Relaxed structures from a DFT study of O on S's site at the perfect screw dislocation in ZnS (F-43m)

They can include metastable forms and reference structures, such as a clean host or a free molecule. Learned potentials proposed many of the starting structures, and made any amorphous part.

The defect in the dipole's cell (OS287Zn288, charge +1), relaxed in r2SCAN:
576
Lattice="20.1315 -18.6379 1.9058 19.5898 18.6379 -1.9058 0 0 15.2456" pbc="T T T"
Zn 13.945 9.689 -0.694
Zn 27.18 9.753 -0.727
S 13.935 12.016 -0.655
Zn 24.969 6.641 -0.62
S 18.364 8.901 -0.553
S 24.978 8.972 -0.587
S 22.776 5.844 -0.522
Zn 18.358 6.571 -0.531
Zn 20.556 9.702 -0.512
Zn 16.134 12.763 -0.469
S 20.552 12.032 -0.407
Zn 22.742 12.834 -0.43
S 16.029 15.074 -0.182
S 22.696 15.162 -0.208
Zn 18.214 15.883 -0.123
S 1.876 -0.385 0.174
Zn 37.221 0.336 0.227
Zn 4.055 0.43 0.222
S 35.057 -0.496 0.277
S 29.544 -3.386 0.359
Zn 11.918 -2.742 0.4
S 8.469 -0.345 0.412
S 4.033 2.756 0.449
Zn 31.57 -2.217 0.509
Zn 6.223 3.55 0.619
Zn 29.68 -5.73 0.719
Zn 32.764 3.425 0.686
S 6.237 5.882 0.663
S 32.717 5.764 0.813
Zn 8.445 6.646 0.875
Zn 10.665 9.812 0.913
S 30.507 2.751 1.001
Zn 9.795 -5.76 1.135
S 10.654 2.688 1.062
S 12.85 5.792 1.108
Zn 28.284 6.628 1.052
Zn 10.633 0.36 1.157
S 15.06 8.888 1.208
S 28.287 8.96 1.15
S 7.592 -6.55 1.317
Zn 12.862 3.455 1.263
Zn 26.065 3.544 1.338
S 26.081 5.869 1.273
Zn 15.054 6.559 1.268
Zn 17.257 9.67 1.349
Zn 23.866 9.738 1.333
S 9.808 -3.427 1.365
S 17.283 2.678 1.441
S 19.472 5.806 1.382
Zn 21.665 6.608 1.384
S 21.671 8.939 1.387
S 17.254 11.994 1.435
Zn 30.351 0.567 1.525
S 23.884 2.742 1.486
Zn 19.475 3.476 1.497
S 23.864 12.07 1.453
Zn 19.438 12.794 1.511
Zn 5.288 -2.659 1.637
S 15.126 -0.46 1.567
S 21.735 -0.393 1.743
S 28.262 -0.335 1.657
Zn 17.311 0.348 1.656
Zn 23.912 0.416 1.701
S 19.393 15.12 1.73
Zn 21.573 15.931 1.724
S 19.666 -3.517 2.057
Zn 15.254 -2.766 2.074
Zn 21.853 -2.714 2.074
S 5.168 -0.354 2.107
S 38.283 -0.435 2.136
Zn 0.747 0.376 2.103
S 26.317 -3.444 2.208
Zn 33.893 0.211 2.222
Zn 19.748 -15.163 2.328
S 24.141 -6.568 2.347
Zn 19.709 -5.845 2.286
S 13.083 -3.558 2.312
Zn 28.518 -2.642 2.272
S 31.843 -0.86 2.341
Zn 7.337 0.457 2.318
S 17.559 -15.972 2.38
S 19.744 -12.831 2.436
Zn 21.94 -12.03 2.443
S 21.946 -9.696 2.424
S 17.519 -6.644 2.35
Zn 26.343 -5.782 2.445
Zn 36.02 3.409 2.408
Zn 15.331 -12.097 2.548
Zn 17.525 -8.976 2.454
Zn 24.144 -8.903 2.484
S 33.826 2.574 2.547
S 7.335 2.776 2.535
S 15.329 -9.764 2.591
Zn 13.106 -5.874 2.559
S 28.593 -9.65 2.662
S 30.829 -6.474 2.669
Zn 31.615 6.588 2.742
S 9.544 5.832 2.809
S 11.743 8.945 2.847
Zn 10.904 -8.917 2.878
Zn 9.537 3.495 2.92
Zn 29.33 3.581 2.905
S 10.904 -6.582 2.995
S 29.386 5.885 2.956
Zn 11.746 6.608 2.979
Zn 33.037 -5.592 3.106
Zn 13.949 9.697 3.086
Zn 27.18 9.756 3.081
S 13.96 12.014 3.103
S 11.805 -0.518 3.214
S 13.968 2.653 3.2
S 16.165 5.777 3.188
Zn 24.97 6.643 3.191
S 24.979 8.973 3.224
Zn 6.473 -5.778 3.251
S 27.163 2.789 3.256
Zn 16.165 3.444 3.324
S 22.777 5.844 3.289
Zn 18.361 6.568 3.279
S 18.369 8.898 3.257
Zn 20.561 9.699 3.299
Zn 8.591 -2.615 3.423
Zn 13.979 0.312 3.423
S 20.588 2.71 3.417
Zn 22.776 3.515 3.388
S 20.56 12.029 3.402
Zn 16.146 12.76 3.353
Zn 22.748 12.833 3.379
S 6.423 -3.442 3.492
Zn 27.106 0.479 3.505
O 33.202 -3.735 3.569
S 18.436 -0.423 3.592
S 24.975 -0.373 3.648
Zn 20.62 0.383 3.626
S 16.126 15.078 3.587
S 22.704 15.162 3.598
Zn 34.928 -2.911 3.665
Zn 18.288 15.89 3.659
Zn 18.549 -2.742 3.939
S 16.37 -3.547 3.998
S 22.978 -3.483 4.007
S 1.878 -0.389 3.978
Zn 4.056 0.426 4.029
Zn 25.172 -2.687 4.071
Zn 37.102 0.287 4.071
S 20.856 -15.931 4.222
S 20.824 -6.61 4.204
Zn 23.018 -5.813 4.233
Zn 11.918 -2.741 4.211
S 34.915 -0.542 4.166
S 8.471 -0.344 4.219
Zn 23.045 -15.124 4.263
Zn 18.627 -12.081 4.35
Zn 20.829 -8.944 4.323
Zn 16.409 -5.871 4.251
S 29.744 -3.411 4.276
S 4.028 2.751 4.258
S 16.431 -12.887 4.437
S 23.051 -12.791 4.35
S 18.634 -9.744 4.356
S 25.261 -9.665 4.405
S 27.465 -6.55 4.383
Zn 6.218 3.541 4.429
Zn 25.249 -11.999 4.46
Zn 14.222 -8.98 4.508
Zn 27.467 -8.891 4.541
S 14.219 -6.653 4.453
Zn 29.664 -5.766 4.533
Zn 32.756 3.441 4.483
S 6.226 5.87 4.474
S 32.713 5.78 4.617
Zn 8.435 6.62 4.687
Zn 10.641 9.734 4.728
S 12.013 -9.716 4.754
S 30.48 2.815 4.771
Zn 9.796 -5.758 4.946
Zn 31.991 -3.103 4.873
S 10.655 2.688 4.87
S 12.849 5.791 4.912
Zn 28.27 6.661 4.891
Zn 10.634 0.36 4.966
S 15.06 8.886 5.002
S 28.283 8.985 4.97
S 7.592 -6.547 5.127
Zn 12.862 3.454 5.071
S 26.075 5.883 5.094
Zn 15.054 6.557 5.073
Zn 23.868 9.739 5.146
S 9.808 -3.425 5.175
Zn 26.056 3.56 5.178
S 19.474 5.806 5.194
Zn 21.667 6.608 5.197
S 21.673 8.939 5.2
Zn 17.258 9.659 5.158
S 17.269 11.985 5.246
Zn 30.192 0.649 5.272
S 17.283 2.678 5.253
S 23.878 2.748 5.306
Zn 19.476 3.476 5.31
S 23.865 12.071 5.266
Zn 19.451 12.793 5.32
Zn 5.296 -2.661 5.445
S 15.126 -0.459 5.378
S 28.183 -0.369 5.43
Zn 17.311 0.348 5.468
Zn 23.89 0.424 5.539
S 19.416 15.119 5.539
Zn 21.592 15.934 5.534
S 21.719 -0.393 5.562
S 19.663 -3.517 5.866
Zn 15.254 -2.765 5.884
Zn 21.849 -2.714 5.881
S 5.171 -0.356 5.913
S 38.296 -0.431 5.929
Zn 0.756 0.383 5.902
S 26.335 -3.448 6.009
Zn 19.729 -15.182 6.139
Zn 19.709 -5.844 6.096
S 13.083 -3.555 6.123
Zn 28.554 -2.664 6.104
Zn 33.788 0.32 6.119
Zn 7.34 0.453 6.128
S 17.537 -16.001 6.197
S 19.738 -12.844 6.247
S 21.944 -9.702 6.234
S 17.519 -6.642 6.16
S 24.142 -6.572 6.158
Zn 21.934 -12.038 6.253
Zn 17.527 -8.974 6.263
Zn 24.143 -8.907 6.295
Zn 26.344 -5.785 6.262
S 7.334 2.771 6.345
Zn 15.331 -12.091 6.356
S 15.33 -9.758 6.4
Zn 13.108 -5.87 6.37
S 33.829 2.661 6.363
S 28.569 -9.682 6.475
S 30.778 -6.567 6.491
S 31.629 -0.476 6.494
S 9.541 5.819 6.621
Zn 31.616 6.594 6.556
Zn 10.906 -8.908 6.691
Zn 9.537 3.484 6.733
S 11.743 8.918 6.664
S 10.904 -6.574 6.807
Zn 29.355 3.589 6.751
S 29.387 5.893 6.773
Zn 11.746 6.583 6.793
Zn 32.999 -5.843 6.897
Zn 13.953 9.656 6.891
Zn 27.179 9.762 6.907
S 13.964 11.982 6.904
S 32.946 -3.509 7.016
S 11.806 -0.518 7.025
S 13.967 2.653 7.01
S 16.162 5.777 6.998
Zn 24.967 6.651 7.014
S 24.977 8.98 7.042
Zn 6.474 -5.779 7.065
S 27.178 2.778 7.065
Zn 16.164 3.444 7.136
S 22.775 5.849 7.106
Zn 18.36 6.567 7.092
S 18.367 8.897 7.07
Zn 20.56 9.699 7.112
Zn 16.155 12.763 7.143
Zn 8.593 -2.616 7.236
Zn 13.98 0.312 7.235
S 20.586 2.713 7.233
Zn 22.772 3.52 7.209
S 20.559 12.03 7.219
Zn 22.749 12.833 7.194
S 6.424 -3.443 7.305
Zn 35.134 -2.771 7.387
S 18.431 -0.422 7.407
Zn 20.613 0.386 7.446
Zn 27.133 0.456 7.352
S 16.132 15.085 7.368
S 22.706 15.163 7.416
S 24.983 -0.369 7.466
Zn 18.305 15.894 7.46
Zn 18.546 -2.741 7.748
S 16.367 -3.546 7.808
S 22.976 -3.483 7.81
S 1.889 -0.386 7.778
Zn 4.065 0.428 7.835
Zn 25.17 -2.684 7.862
S 34.99 -0.469 7.942
Zn 37.172 0.339 7.863
S 20.857 -15.927 8.031
S 20.824 -6.608 8.013
Zn 23.017 -5.812 8.042
Zn 11.919 -2.741 8.024
S 8.471 -0.345 8.031
Zn 16.442 -15.2 8.121
Zn 23.046 -15.124 8.072
Zn 20.832 -8.941 8.133
Zn 16.41 -5.87 8.062
S 29.667 -3.433 8.119
S 4.03 2.751 8.068
S 16.437 -12.863 8.246
S 23.048 -12.792 8.161
Zn 18.634 -12.071 8.159
S 18.637 -9.737 8.166
S 25.254 -9.67 8.217
S 27.461 -6.559 8.197
Zn 6.219 3.538 8.24
Zn 25.246 -12.003 8.271
Zn 14.224 -8.978 8.319
S 14.22 -6.65 8.264
Zn 32.725 3.463 8.302
S 6.224 5.866 8.285
Zn 27.459 -8.898 8.355
Zn 29.668 -5.774 8.358
S 32.715 5.797 8.435
Zn 30.53 0.421 8.459
Zn 8.432 6.61 8.499
Zn 10.636 9.708 8.542
S 12.014 -9.71 8.565
S 30.503 2.744 8.566
S 10.654 2.683 8.684
S 12.85 5.783 8.729
Zn 28.28 6.646 8.72
Zn 9.796 -5.756 8.761
Zn 10.635 0.356 8.78
S 15.057 8.88 8.818
S 28.287 8.974 8.788
S 7.591 -6.542 8.945
Zn 31.791 -2.68 8.932
Zn 12.862 3.447 8.885
S 26.079 5.878 8.907
Zn 15.054 6.551 8.886
S 9.808 -3.424 8.991
Zn 26.069 3.553 8.981
S 19.471 5.808 9.009
Zn 21.664 6.61 9.013
S 21.669 8.942 9.016
Zn 17.254 9.664 8.968
Zn 23.864 9.741 8.963
S 17.281 2.68 9.067
S 23.885 2.748 9.118
Zn 19.474 3.477 9.126
S 17.254 11.993 9.053
S 23.861 12.073 9.084
Zn 19.442 12.795 9.133
S 15.126 -0.458 9.192
S 28.346 -0.329 9.191
Zn 5.298 -2.661 9.26
Zn 17.31 0.35 9.284
Zn 21.586 15.934 9.349
S 21.724 -0.391 9.375
Zn 23.897 0.423 9.355
S 19.406 15.122 9.354
S 19.658 -3.517 9.674
Zn 15.255 -2.764 9.697
Zn 21.842 -2.713 9.682
S 5.173 -0.355 9.725
S 38.33 -0.426 9.721
Zn 0.785 0.389 9.706
S 26.286 -3.45 9.817
Zn 19.708 -5.844 9.906
S 13.084 -3.556 9.936
Zn 28.465 -2.626 9.891
Zn 33.848 0.298 9.898
Zn 7.342 0.453 9.94
S 17.556 -15.966 10.005
Zn 19.747 -15.164 9.952
S 21.943 -9.698 10.047
S 17.519 -6.64 9.971
S 24.135 -6.573 9.969
S 19.744 -12.83 10.059
Zn 21.938 -12.032 10.066
Zn 17.528 -8.971 10.075
Zn 24.14 -8.907 10.107
Zn 26.336 -5.787 10.07
Zn 15.333 -12.085 10.17
S 15.331 -9.753 10.212
Zn 13.108 -5.872 10.183
S 31.682 -0.533 10.161
S 33.83 2.643 10.162
S 7.335 2.77 10.157
S 28.562 -9.693 10.286
S 30.772 -6.597 10.304
S 9.54 5.817 10.435
Zn 31.609 6.583 10.374
Zn 10.907 -8.913 10.506
Zn 9.537 3.483 10.546
Zn 29.394 3.498 10.525
S 11.74 8.911 10.481
S 10.905 -6.578 10.62
S 29.4 5.831 10.582
Zn 11.745 6.579 10.609
Zn 32.986 -5.904 10.701
Zn 13.952 9.646 10.713
Zn 27.181 9.754 10.721
S 13.953 11.97 10.728
S 33.01 -3.588 10.779
S 11.803 -0.518 10.839
S 13.966 2.654 10.826
S 16.158 5.783 10.816
Zn 24.971 6.643 10.825
Zn 6.471 -5.778 10.883
S 27.191 2.771 10.868
S 22.777 5.846 10.917
Zn 18.356 6.572 10.904
S 18.359 8.903 10.883
S 24.978 8.974 10.853
Zn 20.553 9.704 10.925
Zn 13.978 0.312 11.048
S 20.59 2.711 11.045
Zn 16.161 3.449 10.95
Zn 22.778 3.516 11.019
S 20.548 12.035 11.033
Zn 16.142 12.757 10.96
Zn 22.739 12.836 11.008
S 6.418 -3.442 11.125
Zn 8.588 -2.616 11.053
Zn 27.204 0.449 11.084
Zn 35.162 -2.778 11.197
S 18.438 -0.422 11.221
S 16.12 15.078 11.194
S 22.688 15.165 11.238
S 25.03 -0.36 11.26
Zn 20.622 0.383 11.263
Zn 18.293 15.89 11.282
S 16.37 -3.546 11.622
S 22.949 -3.485 11.618
Zn 18.551 -2.742 11.563
S 1.894 -0.384 11.593
Zn 4.069 0.429 11.649
Zn 25.128 -2.677 11.662
S 35.057 -0.477 11.709
Zn 37.224 0.348 11.655
S 20.866 -15.922 11.843
S 20.819 -6.609 11.825
Zn 11.918 -2.742 11.835
S 8.468 -0.345 11.847
Zn 16.438 -15.201 11.933
Zn 23.054 -15.12 11.884
Zn 20.83 -8.941 11.946
Zn 16.409 -5.871 11.875
Zn 23.013 -5.814 11.853
S 29.671 -3.441 11.881
S 4.033 2.753 11.881
S 23.05 -12.79 11.974
Zn 18.632 -12.07 11.972
S 18.635 -9.736 11.979
S 25.251 -9.671 12.029
S 27.452 -6.565 12.004
S 16.436 -12.865 12.059
Zn 25.247 -12.003 12.083
Zn 14.221 -8.982 12.133
S 14.22 -6.654 12.077
Zn 32.733 3.428 12.11
Zn 6.222 3.54 12.052
S 6.225 5.868 12.097
Zn 27.457 -8.902 12.165
Zn 29.653 -5.769 12.152
Zn 30.493 0.323 12.243
S 32.713 5.767 12.247
Zn 8.432 6.614 12.311
S 12.012 -9.72 12.381
S 30.522 2.652 12.37
Zn 10.628 9.714 12.354
S 10.654 2.686 12.498
S 12.848 5.79 12.547
Zn 28.293 6.616 12.515
Zn 9.796 -5.76 12.573
Zn 31.895 -2.805 12.64
Zn 10.633 0.358 12.593
S 28.29 8.951 12.596
Zn 12.861 3.453 12.7
S 26.085 5.866 12.716
Zn 15.05 6.565 12.706
S 15.047 8.896 12.652
S 7.592 -6.549 12.757
S 9.809 -3.427 12.802
Zn 26.079 3.539 12.779
S 19.469 5.809 12.818
Zn 21.662 6.61 12.82
S 21.668 8.941 12.823
Zn 17.249 9.667 12.786
Zn 23.863 9.74 12.77
S 17.281 2.679 12.877
S 23.893 2.742 12.928
Zn 19.473 3.479 12.933
S 17.246 11.995 12.871
S 23.861 12.072 12.89
Zn 19.431 12.8 12.95
S 15.125 -0.46 13.003
S 28.337 -0.353 12.99
Zn 5.283 -2.66 13.078
Zn 17.309 0.349 13.093
S 21.75 -0.39 13.186
Zn 23.934 0.415 13.156
S 19.367 15.125 13.193
Zn 21.554 15.933 13.173
S 19.665 -3.515 13.491
Zn 15.254 -2.766 13.509
Zn 21.851 -2.711 13.509
S 5.166 -0.353 13.544
S 38.335 -0.427 13.537
Zn 0.788 0.39 13.522
S 26.24 -3.463 13.602
Zn 28.408 -2.652 13.619
Zn 19.708 -5.844 13.72
S 13.084 -3.559 13.747
Zn 33.924 0.249 13.659
S 17.562 -15.963 13.814
Zn 19.753 -15.159 13.763
S 17.518 -6.642 13.784
S 24.129 -6.576 13.781
S 31.821 -0.727 13.758
Zn 7.336 0.455 13.756
S 19.745 -12.828 13.87
Zn 21.941 -12.031 13.878
S 21.942 -9.698 13.859
Zn 17.524 -8.975 13.888
Zn 24.14 -8.908 13.92
Zn 26.331 -5.794 13.877
Zn 15.327 -12.096 13.982
S 15.328 -9.762 14.025
Zn 13.107 -5.875 13.995
S 33.827 2.601 13.975
S 7.335 2.774 13.971
S 28.557 -9.69 14.099
S 30.755 -6.592 14.11
S 9.543 5.828 14.247
Zn 31.61 6.568 14.18
Zn 10.905 -8.92 14.318
Zn 29.394 3.454 14.306
S 11.74 8.937 14.295
S 10.904 -6.584 14.432
Zn 9.537 3.492 14.358
S 29.406 5.797 14.386
Zn 11.745 6.6 14.424
Zn 32.97 -5.947 14.546
S 32.993 -3.645 14.629
S 11.804 -0.518 14.65
S 13.966 2.654 14.637
S 16.161 5.78 14.625
Zn 6.47 -5.778 14.69
S 27.195 2.759 14.681
Zn 16.163 3.447 14.76
Zn 22.775 3.515 14.821
S 6.42 -3.442 14.931
Zn 8.589 -2.616 14.861
Zn 13.978 0.312 14.859
Zn 27.231 0.444 14.894
S 20.588 2.711 14.851
Zn 35.123 -2.807 15.033
S 18.438 -0.424 15.027
S 25.055 -0.367 15.078
Zn 20.621 0.383 15.061
S 16.37 -3.549 15.433
S 22.977 -3.48 15.443
Zn 18.55 -2.743 15.375
Zn 25.171 -2.683 15.499
S 20.823 -6.607 15.638
S 20.868 -15.921 15.654
Zn 16.432 -15.216 15.745
Zn 23.056 -15.117 15.697
Zn 16.408 -5.874 15.687
Zn 23.017 -5.811 15.667
S 23.055 -12.786 15.786
Zn 18.629 -12.075 15.783
S 18.634 -9.74 15.791
S 25.261 -9.661 15.841
Zn 20.829 -8.941 15.758
S 27.468 -6.54 15.815
S 16.433 -12.877 15.87
Zn 25.253 -11.995 15.896
Zn 14.219 -8.988 15.944
S 14.218 -6.659 15.889
Zn 27.467 -8.879 15.98
S 12.011 -9.733 16.191
